Within r2SCAN on HSE06 geometries, the Sc–Lu complex (Sc_Hf–Lu_Hf) in m-HfO2 (charge -1, spin 1/2, about C1 symmetry, nucleus: Hf with 7 O at 2.04 to 2.23 Å, 2.2 Å from the atom with the most spin) (remark: this charge is never the stable one; the isotropic part lacks core polarization) is found to have an A_iso(¹⁷⁷Hf) of -16.1 MHz and a ¹⁷⁷Hf anisotropic hyperfine parameter b (A∥ = a + 2b) of -0.63 MHz.